* C interstitial (C_i) near the interface, nitrided SiO2 on 4H-SiC polar faces, 1.2 Å into the amorphous SiO2 from interface 1, the Si face, (0001), of 4H-SiC against nitrided SiO2, bonded to 1 C + 1 H at charge +2, bonded to 1 C + 1 H + 2 Si at charge -2: TASK (remark: one site in one model; the defect moves or rebonds away from this site; not converged with the cell's size; the same calculation in HSE06 missed its lab check) thermodynamic transition level ε(+2/+1) relative to the 4H-SiC valence band maximum 0.48 eV